Computed values

Task: estimate the vdW-DF-cx result for ordered NbBr1.5Cl2.5 [P1].
Answer: alloy formation enthalpy from the C2/m parent compounds NbCl4 and NbBr4 10.97 meV per atom